{"compound": "wurtzite-derived Zn2SbN3", "method": "GGA-PBEsol", "compression modulus [GPa]": 146}